First-principles data

## amorphous In-Ga-Zn oxide (In:Ga:Zn = 3:1:2), O atom (bonded to 1 In, 1 Ga and 2 Zn; 3.94 Å from the defect) at an O vacancy holding one H (charge -1; as H on metal; the missing O was bonded to 4 In; nearest metals In at 1.9 Å, In at 2.0 Å, In at 2.3 Å, In at 2.3 Å and Ga at 3.5 Å)
r2SCAN results
remark: not checked against measurements; a learned potential made the glass; metals trap two of the electrons, and in HSE06 such forms are almost never as stable as charge +1; without the cell's charged background, about 0.2 eV higher per unit of positive charge; with the core hole its sign may differ
initial-state O 1s binding-energy shift (relative to its element's mean in the defect-free film): -0.11 eV
initial-state O 1s binding-energy shift (relative to the same atom without the defect): 0.06 eV

## a-In₂O₃, O atom (bonded to 4 In; 3.26 Å from the defect) at interstitial H (charge +1; as a hydroxyl; nearest metals In at 2.5 Å, In at 2.5 Å, In at 2.6 Å, In at 2.7 Å and In at 2.8 Å)
r2SCAN results
remark: not checked against measurements; a learned potential made the glass; without the cell's charged background, about 0.2 eV higher per unit of positive charge; with the core hole its sign may differ
initial-state O 1s binding-energy shift (relative to its element's mean in the defect-free film): 0.27 eV
initial-state O 1s binding-energy shift (relative to the same atom without the defect): 0.19 eV

## In-Ga-Zn oxide (amorphous, 4:1:1 metal atomic ratio), O atom (bonded to 4 In; 2.59 Å from the defect) at an O vacancy holding two H (charge 0; as two H on metals; the missing O was bonded to 3 In and 1 Ga; nearest metals In at 2.2 Å, In at 2.2 Å, In at 2.2 Å, Ga at 2.3 Å and In at 3.1 Å)
r2SCAN results
remark: not checked against measurements; a learned potential made the glass; with the core hole its sign may differ
initial-state O 1s binding-energy shift (relative to its element's mean in the defect-free film): -0.11 eV
initial-state O 1s binding-energy shift (relative to the same atom without the defect): 0.17 eV

## amorphous InGaZnO4 (cooled at 3 K/ps), O atom (neighbours Ga at 1.87 Å (which has 4 O), Zn at 2.09 Å (4 O), In at 2.15 Å (5 O), In at 2.27 Å (6 O); 2.25 Å from the defect) at an O vacancy (charge +2; the missing O was bonded to 2 In, 1 Ga and 1 Zn; nearest metals In at 2.0 Å, Zn at 2.1 Å, Ga at 2.3 Å, In at 2.8 Å and In at 2.8 Å)
r2SCAN results
remark: not checked against measurements; a learned potential made the glass; includes a lasting rearrangement of the glass; without the cell's charged background, about 0.2 eV higher per unit of positive charge; with the core hole its sign may differ
initial-state O 1s binding-energy shift (relative to its element's mean in the defect-free film): 0.17 eV
initial-state O 1s binding-energy shift (relative to the same atom without the defect): 0.67 eV

## amorphous Ga-Zn mixed oxide with a molar Ga-to-Zn ratio of 1:5, O atom (bonded to 1 Ga and 3 Zn; 2.80 Å from the defect) at an O vacancy holding two H (charge 0; as two H on metals; the missing O was bonded to 4 Zn; nearest metals Zn at 1.7 Å, Zn at 1.8 Å, Zn at 2.8 Å, Zn at 2.9 Å and Zn at 3.7 Å)
r2SCAN results
remark: not checked against measurements; a learned potential made the glass; with the core hole its sign may differ
initial-state O 1s binding-energy shift (relative to its element's mean in the defect-free film): 0.80 eV
initial-state O 1s binding-energy shift (relative to the same atom without the defect): 0.26 eV

## amorphous In-Ga-Zn oxide (In:Ga:Zn = 1:1:2), O atom (bonded to 2 In, 1 Ga and 1 Zn; 2.63 Å from the defect) at an O vacancy (charge +2; the missing O was bonded to 1 In, 1 Ga and 2 Zn; nearest metals Zn at 1.7 Å, In at 2.3 Å, Ga at 2.5 Å, Zn at 3.1 Å and Zn at 3.3 Å)
r2SCAN results
remark: not checked against measurements; a learned potential made the glass; includes a lasting rearrangement of the glass; without the cell's charged background, about 0.2 eV higher per unit of positive charge; with the core hole its sign may differ
initial-state O 1s binding-energy shift (relative to its element's mean in the defect-free film): 0.35 eV
initial-state O 1s binding-energy shift (relative to the same atom without the defect): 0.68 eV

## amorphous Ga-Zn mixed oxide with a molar Ga-to-Zn ratio of 2:1, O atom (bonded to 2 Ga and 1 Zn; 3.10 Å from the defect) at an O vacancy holding two H (charge +2; as one H on metal and a hydroxyl; the missing O was bonded to 3 Ga; nearest metals Ga at 1.6 Å, Ga at 2.0 Å, Ga at 2.7 Å, Ga at 3.4 Å and Ga at 3.4 Å)
r2SCAN results
remark: not checked against measurements; a learned potential made the glass; includes a lasting rearrangement of the glass; without the cell's charged background, about 0.2 eV higher per unit of positive charge; with the core hole its sign may differ
initial-state O 1s binding-energy shift (relative to its element's mean in the defect-free film): 0.24 eV
initial-state O 1s binding-energy shift (relative to the same atom without the defect): -0.12 eV

## amorphous In-Zn mixed oxide with a molar In-to-Zn ratio of 2:1, O atom (bonded to 4 In; 3.07 Å from the defect) at an O vacancy holding two H (charge 0; as two H on metals; the missing O was bonded to 4 In; nearest metals In at 2.1 Å, In at 2.2 Å, In at 2.7 Å, In at 3.0 Å and In at 3.5 Å)
r2SCAN results
remark: not checked against measurements; a learned potential made the glass; the structure isn't a minimum in HSE06; with the core hole its sign may differ
initial-state O 1s binding-energy shift (relative to its element's mean in the defect-free film): 0.06 eV
initial-state O 1s binding-energy shift (relative to the same atom without the defect): -0.01 eV

## In-Ga-Zn oxide (amorphous, 1:3:2 metal atomic ratio), O atom (bonded to 1 In and 2 Ga; 2.80 Å from the defect) at an O vacancy (charge +2; the missing O was bonded to 1 In, 1 Ga and 1 Zn; nearest metals Zn at 2.4 Å, In at 2.9 Å, Ga at 3.2 Å, Ga at 3.3 Å and Ga at 3.4 Å)
r2SCAN results
remark: not checked against measurements; a learned potential made the glass; without the cell's charged background, about 0.2 eV higher per unit of positive charge; with the core hole its sign may differ
initial-state O 1s binding-energy shift (relative to its element's mean in the defect-free film): 0.32 eV
initial-state O 1s binding-energy shift (relative to the same atom without the defect): 0.13 eV

## amorphous In-Ga-Zn oxide (In:Ga:Zn = 3:1:1), O atom (bonded to 1 In and 2 Ga; 3.94 Å from the defect) at interstitial H (charge +1; as a hydroxyl; nearest metals In at 2.5 Å, In at 2.8 Å, In at 2.9 Å, In at 3.1 Å and In at 3.1 Å)
r2SCAN results
remark: not checked against measurements; a learned potential made the glass; without the cell's charged background, about 0.2 eV higher per unit of positive charge; with the core hole its sign may differ
initial-state O 1s binding-energy shift (relative to its element's mean in the defect-free film): 0.48 eV
initial-state O 1s binding-energy shift (relative to the same atom without the defect): 0.44 eV

## In-Ga-Zn oxide (amorphous, 2:3:1 metal atomic ratio), O atom (bonded to 1 In, 1 Ga and 2 Zn; 3.34 Å from the defect) at an O vacancy (charge 0; the missing O was bonded to 1 In and 3 Ga; nearest metals In at 1.8 Å, Ga at 2.0 Å, Ga at 2.3 Å, Ga at 2.3 Å and Zn at 3.5 Å)
r2SCAN results
remark: not checked against measurements; a learned potential made the glass; with the core hole its sign may differ
initial-state O 1s binding-energy shift (relative to its element's mean in the defect-free film): 0.43 eV
initial-state O 1s binding-energy shift (relative to the same atom without the defect): 0.39 eV

## amorphous In-Ga mixed oxide with a molar In-to-Ga ratio of 2:1, O atom (bonded to 2 In and 1 Ga; 3.44 Å from the defect) at an O vacancy (charge 0; the missing O was bonded to 1 In and 2 Ga; nearest metals In at 1.7 Å, Ga at 1.8 Å, Ga at 2.5 Å, Ga at 3.3 Å and In at 3.4 Å)
r2SCAN results
remark: not checked against measurements; a learned potential made the glass; includes a lasting rearrangement of the glass; with the core hole its sign may differ
initial-state O 1s binding-energy shift (relative to its element's mean in the defect-free film): -0.37 eV
initial-state O 1s binding-energy shift (relative to the same atom without the defect): -0.05 eV